Computed values

crystal & space group & system & functional & remark & common logarithm of the vacancy content per matrix atom that puts half of the Ar in Ar–vacancy complexes at 100 °C & common logarithm of the vacancy content per matrix atom that puts half of the Ar in Ar–vacancy complexes at 400 °C & common logarithm of the vacancy content per matrix atom that puts half of the Ar in Ar–vacancy complexes at 800 °C \\
\hline
WN & No. 221 & argon trapped by the tungsten vacancy & PBEsol on rescaled r2SCAN geometries & not checked against measurements; the lowest interstitial has a host atom off its site, which may take a high barrier to reach; in the undisturbed crystal it would dissolve less, bind to vacancies much more strongly and perhaps move faster; the small cell strains the interstitial, raising its energy & -77.2 & -42.8 & -26.9 \\